Relaxed structures from a DFT study of the In vacancy at the In core of the 30° Shockley partial in InP (F-43m)

They can include metastable forms and reference structures, such as a clean host or a free molecule. Learned potentials proposed many of the starting structures, and made any amorphous part.

The defect in the dipole's cell (In287P288, charge -3), relaxed in r2SCAN:
575
Lattice="22.3452 -20.4671 0.9988 21.172 20.4671 -0.9253 0 0 16.707" pbc="T T T"
P 13.009 9.806 -0.397
In 29.923 10.661 -0.352
In 27.557 7.226 -0.267
P 27.525 9.785 -0.262
In 15.432 10.653 -0.266
P 17.9 6.391 -0.227
P 25.152 6.372 -0.206
In 20.32 7.227 -0.196
P 20.292 9.787 -0.204
In 22.709 10.633 -0.205
P 15.459 13.218 -0.233
P 22.713 13.191 -0.158
In 17.887 14.051 -0.16
In 25.125 14.05 -0.2
P 17.957 16.61 -0.064
P 25.16 16.603 -0.109
In 20.384 17.468 -0.042
P 13.348 -0.429 0.07
In 13.47 -2.977 0.247
In 27.998 -2.955 0.259
P 30.528 -7.209 0.403
In 11.146 -6.406 0.437
P 11.105 -3.876 0.419
In 30.318 0.53 0.379
P 32.822 -3.584 0.543
P 8.746 -7.266 0.617
In 32.904 -6.19 0.555
In 6.395 -2.975 0.75
In 35.259 -2.834 0.916
P 6.515 -0.425 0.946
In 4.157 0.436 0.974
P 42.929 -0.439 1.13
In 40.548 0.436 1.187
P 4.427 2.99 1.259
In 6.894 3.793 1.345
P 35.474 -0.212 1.421
P 6.937 6.368 1.443
In 35.971 3.86 1.534
P 35.964 6.409 1.554
In 9.371 7.206 1.621
P 11.885 2.922 1.742
P 33.61 2.897 1.714
In 31.146 7.28 1.68
P 31.136 9.827 1.72
In 11.795 10.694 1.669
P 9.795 -0.563 1.781
In 14.285 3.82 1.847
P 14.246 6.387 1.768
P 28.76 6.397 1.82
P 16.654 9.799 1.831
In 26.319 10.629 1.836
P 19.184 2.979 1.948
P 26.448 2.953 1.934
In 28.855 3.834 1.877
P 21.53 6.375 1.9
In 16.667 7.235 1.851
In 23.945 7.219 1.885
P 23.909 9.777 1.883
In 19.076 10.64 1.883
P 19.095 13.201 1.93
P 26.309 13.182 1.881
In 21.515 14.05 1.94
In 26.573 0.376 2.033
P 33.488 0.68 2.029
In 21.601 3.815 1.958
P 21.575 16.609 2.039
In 23.996 17.477 2.004
P 16.9 -0.418 2.132
P 24.161 -0.446 2.091
In 19.311 0.423 2.105
In 12.066 0.371 2.154
P 19.537 -17.473 2.304
In 21.949 -16.617 2.262
P 22.014 -14.058 2.343
P 19.58 -7.241 2.347
In 21.993 -6.393 2.335
P 21.923 -3.84 2.252
P 29.279 -3.812 2.341
In 17.063 -2.971 2.271
In 24.34 -2.995 2.263
In 17.197 -13.203 2.397
In 24.435 -13.209 2.354
P 24.452 -10.651 2.377
P 17.199 -10.648 2.418
In 19.608 -9.795 2.374
In 26.877 -9.805 2.427
P 26.866 -7.25 2.39
In 14.732 -6.374 2.421
P 14.664 -3.821 2.358
In 12.362 -9.772 2.536
In 29.285 -6.349 2.464
In 9.916 -2.949 2.523
P 31.732 -10.68 2.57
P 12.327 -7.217 2.55
P 34.154 -7.197 2.616
In 7.541 -6.426 2.723
In 31.627 -2.549 2.683
In 36.576 -6.349 2.828
P 7.553 -3.89 2.809
P 36.637 -3.776 2.911
In 39.096 -3.003 3.03
P 3 -0.429 3.094
In 7.876 0.399 3.052
In 0.605 0.43 3.168
P 39.359 -0.454 3.254
In 30.3 0.032 3.379
In 36.998 0.429 3.397
P 8.111 2.947 3.464
P 37.146 2.991 3.597
In 34.762 7.267 3.644
In 32.318 3.905 3.74
P 10.586 6.318 3.741
P 32.355 6.443 3.745
In 10.573 3.726 3.759
In 13.001 7.221 3.837
P 13.003 9.799 3.783
In 29.931 10.647 3.828
P 30.053 2.773 3.858
In 27.563 7.232 3.912
P 27.526 9.788 3.918
In 15.423 10.661 3.904
P 15.443 13.232 3.93
P 15.528 2.974 3.97
In 17.95 3.82 4.023
In 25.238 3.805 4.005
P 17.889 6.382 3.952
P 25.158 6.369 3.968
In 20.31 7.223 3.983
P 20.287 9.784 3.974
In 22.704 10.632 3.976
P 22.713 13.192 4.022
In 17.876 14.053 4.02
In 25.127 14.05 3.985
P 27.832 -0.463 4.095
P 22.825 2.968 4.051
P 17.941 16.612 4.127
P 25.175 16.609 4.08
In 20.37 17.467 4.137
P 20.572 -0.433 4.18
In 15.651 0.42 4.215
In 22.976 0.412 4.171
P 23.14 -17.476 4.349
P 18.303 -3.836 4.349
In 20.707 -2.986 4.328
P 13.229 -0.428 4.34
In 18.361 -16.608 4.411
In 25.571 -16.624 4.351
P 25.638 -14.062 4.446
In 20.812 -13.202 4.436
P 23.21 -7.245 4.431
In 18.367 -6.389 4.431
P 25.56 -3.856 4.369
In 27.983 -3.001 4.367
P 18.402 -14.052 4.474
In 28.07 -13.222 4.518
P 28.096 -10.657 4.528
P 20.82 -10.645 4.46
In 15.991 -9.796 4.509
In 23.236 -9.799 4.461
P 15.963 -7.245 4.487
In 25.633 -6.405 4.461
In 13.455 -2.975 4.455
P 13.588 -10.653 4.586
In 30.521 -9.792 4.639
P 30.535 -7.226 4.571
P 33.047 -3.817 4.608
In 11.114 -6.353 4.653
In 32.969 -6.355 4.719
P 11.048 -3.782 4.678
P 8.736 -7.271 4.801
In 6.424 -3.008 4.936
In 33.499 0.613 4.921
In 35.445 -3.014 5.059
P 6.655 -0.449 5.144
In 4.247 0.426 5.186
P 42.886 -0.438 5.306
P 35.731 -0.469 5.408
In 40.492 0.427 5.389
P 4.435 2.985 5.444
In 6.879 3.824 5.529
P 6.93 6.386 5.623
In 35.932 3.903 5.66
P 35.972 6.446 5.72
P 33.565 3.035 5.766
In 9.367 7.203 5.803
P 31.371 -0.425 5.933
P 11.835 2.884 5.935
In 28.877 3.738 5.919
In 31.153 7.24 5.865
P 31.139 9.791 5.895
In 11.801 10.653 5.873
In 14.266 3.79 6.032
P 28.778 6.323 5.961
P 14.227 6.363 5.952
In 16.652 7.224 6.027
P 16.641 9.792 6.002
In 26.317 10.62 6.017
P 19.199 2.98 6.121
P 26.452 2.95 6.088
In 21.615 3.819 6.132
P 21.532 6.378 6.075
In 23.948 7.214 6.056
P 23.906 9.773 6.06
In 19.067 10.632 6.06
P 19.087 13.193 6.104
P 26.301 13.173 6.067
In 21.507 14.046 6.118
In 26.641 0.393 6.18
P 21.564 16.605 6.214
In 23.982 17.475 6.183
P 16.983 -0.434 6.256
P 24.215 -0.441 6.256
In 19.373 0.426 6.253
In 21.941 -16.618 6.447
P 21.93 -3.834 6.428
In 17.099 -2.987 6.433
In 24.348 -2.992 6.436
P 19.528 -17.48 6.493
P 22.009 -14.058 6.521
In 24.43 -13.205 6.533
In 19.612 -9.789 6.549
P 19.584 -7.235 6.522
In 21.997 -6.388 6.511
P 14.712 -3.865 6.502
P 29.281 -3.806 6.502
In 12.095 0.382 6.531
In 17.205 -13.188 6.57
P 17.203 -10.636 6.592
P 24.453 -10.645 6.555
In 26.88 -9.799 6.609
P 26.875 -7.238 6.564
In 14.756 -6.416 6.583
In 29.302 -6.361 6.634
In 31.728 -2.891 6.556
P 31.729 -10.688 6.749
In 12.375 -9.841 6.684
P 12.363 -7.297 6.671
P 34.171 -7.252 6.835
In 7.536 -6.453 6.914
In 9.93 -3.105 6.907
In 36.589 -6.399 7.038
P 7.526 -3.911 7.027
P 36.654 -3.838 7.165
In 39.08 -2.985 7.226
P 2.982 -0.43 7.246
In 0.593 0.432 7.316
P 39.218 -0.421 7.442
In 7.657 0.421 7.354
In 36.805 0.473 7.564
P 8.087 2.952 7.636
P 37.072 3.019 7.75
P 9.936 -0.641 7.767
In 34.761 7.258 7.828
In 32.369 3.825 7.9
P 10.576 6.313 7.923
P 32.369 6.393 7.929
In 10.565 3.724 7.968
In 12.996 7.206 8.029
P 13.007 9.779 7.983
In 29.923 10.618 7.998
In 30.253 0.409 8.096
P 15.56 2.979 8.141
P 30.003 2.958 8.077
P 17.895 6.398 8.128
P 25.163 6.358 8.138
In 27.579 7.18 8.061
P 27.528 9.745 8.082
In 15.429 10.636 8.094
P 15.457 13.199 8.13
P 22.841 2.965 8.223
In 17.973 3.84 8.192
In 25.256 3.798 8.179
In 20.317 7.23 8.159
P 20.283 9.789 8.153
In 22.702 10.63 8.153
P 22.699 13.188 8.203
In 17.879 14.048 8.197
In 25.111 14.041 8.168
P 27.831 -0.441 8.298
In 23.004 0.408 8.337
P 17.946 16.608 8.3
P 25.133 16.594 8.264
In 20.368 17.47 8.316
P 20.592 -0.427 8.357
In 15.861 0.438 8.359
P 23.138 -17.476 8.528
In 25.568 -16.622 8.536
P 18.314 -3.835 8.529
P 25.588 -3.838 8.54
In 20.717 -2.981 8.506
P 13.529 -0.49 8.453
In 18.313 -16.617 8.581
P 25.636 -14.061 8.622
In 20.801 -13.203 8.613
P 20.818 -10.644 8.636
In 23.236 -9.795 8.638
P 23.218 -7.237 8.607
In 18.371 -6.389 8.61
In 25.642 -6.394 8.636
In 13.549 -3.046 8.617
In 28.019 -2.985 8.559
P 18.389 -14.056 8.651
In 28.069 -13.227 8.711
P 28.095 -10.659 8.712
In 15.99 -9.803 8.69
P 15.969 -7.251 8.67
P 13.587 -10.661 8.771
In 30.521 -9.796 8.817
P 30.527 -7.225 8.753
In 11.184 -6.578 8.811
P 11.23 -4.067 8.829
P 32.965 -3.732 8.759
In 32.944 -6.311 8.867
P 8.746 -7.307 8.976
In 6.363 -3.001 9.137
In 35.397 -2.931 9.234
P 6.429 -0.451 9.386
In 4.086 0.443 9.402
P 42.878 -0.434 9.457
In 40.486 0.43 9.514
P 35.59 -0.392 9.642
P 4.414 2.99 9.633
In 6.883 3.789 9.738
P 6.93 6.362 9.812
In 35.908 3.883 9.873
P 35.968 6.434 9.909
P 9.995 -0.662 10.021
P 33.515 3.094 10.026
In 9.364 7.202 9.988
In 31.16 7.246 10.028
In 11.788 10.688 10.043
P 11.901 2.907 10.09
P 14.248 6.383 10.135
P 31.143 9.794 10.07
In 14.307 3.818 10.207
In 28.848 3.789 10.203
P 21.542 6.38 10.247
P 28.775 6.355 10.158
In 16.668 7.236 10.211
In 23.959 7.215 10.23
P 16.648 9.8 10.197
P 23.918 9.774 10.23
In 19.071 10.64 10.243
In 26.33 10.621 10.177
P 26.32 13.176 10.23
P 31.222 -0.442 10.342
P 19.209 2.985 10.293
P 26.443 2.955 10.286
In 21.624 3.821 10.302
P 19.079 13.2 10.292
In 21.498 14.047 10.301
P 24.211 -0.439 10.446
In 19.406 0.432 10.448
In 26.627 0.399 10.392
P 21.541 16.605 10.402
In 23.956 17.471 10.372
P 17.02 -0.428 10.475
In 12.271 0.381 10.479
In 21.923 -16.618 10.618
P 21.938 -3.83 10.606
In 17.122 -2.982 10.621
In 24.358 -2.991 10.613
P 19.508 -17.479 10.654
P 22.002 -14.058 10.696
In 24.424 -13.209 10.711
P 24.445 -10.649 10.732
In 19.611 -9.788 10.727
P 19.586 -7.232 10.703
P 26.857 -7.249 10.745
In 22 -6.385 10.689
P 14.743 -3.868 10.712
P 29.229 -3.836 10.707
In 33.472 0.633 10.725
In 17.198 -13.191 10.751
P 17.203 -10.637 10.775
In 26.872 -9.809 10.791
In 14.768 -6.418 10.771
In 29.28 -6.388 10.821
In 9.998 -3.125 10.849
In 31.645 -2.928 10.778
P 31.725 -10.684 10.929
In 12.39 -9.863 10.891
P 12.39 -7.33 10.904
P 34.146 -7.2 10.997
In 7.556 -6.436 11.085
In 36.581 -6.389 11.208
P 7.575 -3.889 11.171
P 36.634 -3.829 11.314
In 39.079 -3.005 11.397
In 7.89 0.323 11.422
P 2.88 -0.436 11.458
In 0.507 0.437 11.518
P 39.331 -0.453 11.612
In 36.943 0.386 11.717
P 8.165 2.885 11.8
P 37.091 2.967 11.925
In 34.775 7.274 12.016
In 10.616 3.713 12.138
In 32.374 3.975 12.143
P 10.592 6.31 12.091
P 32.353 6.503 12.139
In 12.999 7.233 12.202
In 27.573 7.23 12.246
P 12.997 9.816 12.156
In 29.942 10.627 12.182
P 15.561 2.979 12.319
P 30.037 2.963 12.303
P 17.904 6.389 12.305
P 25.167 6.369 12.319
In 20.324 7.227 12.333
P 20.295 9.786 12.325
P 27.532 9.784 12.26
In 22.712 10.631 12.324
In 15.421 10.663 12.277
P 15.432 13.232 12.323
In 25.128 14.046 12.332
P 22.831 2.97 12.404
In 17.975 3.83 12.368
In 25.241 3.807 12.377
P 22.715 13.189 12.371
In 17.864 14.055 12.386
P 25.171 16.599 12.419
P 27.748 -0.451 12.546
In 15.766 0.427 12.527
In 23.004 0.415 12.531
P 17.911 16.615 12.503
In 20.341 17.469 12.505
P 13.394 -0.451 12.61
P 20.598 -0.426 12.553
In 30.145 0.387 12.563
P 23.118 -17.474 12.702
In 25.554 -16.618 12.722
P 18.322 -3.83 12.72
P 25.567 -3.842 12.73
In 20.724 -2.979 12.689
In 18.31 -16.623 12.755
P 18.39 -14.06 12.828
P 25.631 -14.057 12.802
In 20.8 -13.204 12.791
P 20.815 -10.644 12.816
In 23.232 -9.795 12.818
P 23.21 -7.238 12.788
In 18.378 -6.383 12.794
In 25.633 -6.396 12.823
In 13.504 -3.005 12.774
In 27.992 -2.992 12.779
In 28.071 -13.235 12.895
P 28.096 -10.663 12.89
In 16 -9.79 12.874
P 15.977 -7.241 12.863
P 30.526 -7.216 12.935
P 13.603 -10.652 12.976
In 30.52 -9.789 12.998
In 11.164 -6.45 12.971
P 11.144 -3.917 12.963
P 32.949 -3.687 12.963
In 32.935 -6.275 13.057
P 8.757 -7.29 13.152
In 6.404 -2.963 13.287
In 35.42 -2.961 13.416
P 6.544 -0.426 13.486
In 4.177 0.421 13.51
In 33.519 0.616 13.544
P 42.833 -0.436 13.678
In 40.44 0.427 13.759
P 4.436 2.978 13.791
P 35.8 -0.454 13.858
In 6.918 3.738 13.893
In 35.941 3.906 14.023
P 6.947 6.33 13.975
P 35.983 6.451 14.091
P 9.803 -0.584 14.178
P 33.57 3.094 14.2
In 9.371 7.2 14.153
In 11.78 10.724 14.223
P 11.895 2.909 14.277
P 14.25 6.383 14.3
P 28.762 6.403 14.338
In 31.163 7.255 14.272
P 31.144 9.806 14.272
In 14.294 3.814 14.38
In 28.826 3.844 14.37
P 21.539 6.379 14.426
In 16.67 7.235 14.381
In 23.955 7.219 14.408
P 16.655 9.798 14.361
P 23.916 9.778 14.409
In 19.079 10.635 14.413
In 26.326 10.63 14.361
P 26.319 13.183 14.407
P 19.201 2.983 14.475
P 26.435 2.962 14.472
In 21.616 3.82 14.487
P 19.095 13.194 14.456
In 21.513 14.046 14.467
In 23.986 17.473 14.524
P 16.966 -0.424 14.637
P 24.176 -0.436 14.649
In 19.36 0.428 14.618
In 26.592 0.401 14.65
P 21.568 16.603 14.56
In 12.068 0.348 14.669
P 19.506 -17.48 14.833
In 21.921 -16.616 14.796
P 21.926 -3.831 14.794
In 17.091 -2.977 14.794
In 24.342 -2.986 14.805
P 31.426 -0.282 14.755
P 22.003 -14.056 14.874
In 17.21 -13.18 14.927
In 24.424 -13.201 14.889
P 24.451 -10.641 14.908
In 19.614 -9.783 14.909
P 19.583 -7.229 14.889
P 26.87 -7.234 14.923
In 14.751 -6.389 14.947
In 21.997 -6.385 14.873
P 14.701 -3.839 14.878
P 29.254 -3.796 14.895
P 17.206 -10.628 14.96
In 26.879 -9.796 14.965
In 29.291 -6.351 15.003
In 9.936 -2.948 15.045
In 31.659 -2.815 15.004
P 31.729 -10.683 15.102
In 12.378 -9.816 15.067
P 12.362 -7.274 15.062
P 34.121 -7.154 15.199
In 7.551 -6.414 15.251
P 7.56 -3.879 15.344
In 36.558 -6.351 15.412
P 36.577 -3.78 15.564
In 39.035 -2.981 15.598
P 2.95 -0.433 15.587
In 7.983 0.315 15.678
In 0.578 0.437 15.667
P 39.233 -0.423 15.864
In 36.834 0.494 15.986
P 8.151 2.901 16.006
P 37.106 3.033 16.106
In 34.76 7.276 16.192
In 10.596 3.731 16.304
In 32.383 3.8 16.33
P 10.593 6.323 16.267
P 32.384 6.381 16.335
In 13.004 7.229 16.365
P 15.55 2.983 16.495
P 29.991 3.028 16.46
In 17.962 3.831 16.547
P 22.823 2.97 16.587
In 25.239 3.811 16.563
P 20.536 -0.429 16.735
P 27.864 -0.413 16.701
In 15.724 0.428 16.701
In 22.942 0.412 16.713
P 23.139 -17.472 16.868
In 18.343 -16.609 16.938
In 25.573 -16.618 16.874
P 18.288 -3.827 16.899
P 25.577 -3.833 16.901
In 20.695 -2.982 16.868
P 18.398 -14.052 17.006
P 25.641 -14.056 16.97
In 20.808 -13.2 16.971
In 28.082 -13.234 17.045
P 20.822 -10.642 16.992
In 23.239 -9.793 16.995
P 15.952 -7.231 17.04
P 23.219 -7.237 16.964
In 18.358 -6.381 16.973
In 25.642 -6.386 17.001
P 28.103 -10.661 17.057
In 15.985 -9.785 17.052
P 13.581 -10.637 17.154
In 30.526 -9.782 17.17
